Si dangling bond (backed by two Si and one O) with added H near the interface of Al-doped HfO2/SiO2 on Si(001), distance from interface 1 0.6 Å, within Si, upper (001) face adjoining SiO2 / r²SCAN (remark: one site in one model; this method missed its lab check) / Si–H separation at charge state 0 1.484 angstrom / ν̃_harm(Si-H), charge state 0 2211 cm^-1 / anharmonically corrected Si-H stretching frequency, q = 0 2145 cm^-1 / harmonic ω(Si-D) at charge state 0 1591 cm^-1 / anharmonic Si-D LVM wavenumber, q = 0 1556 cm^-1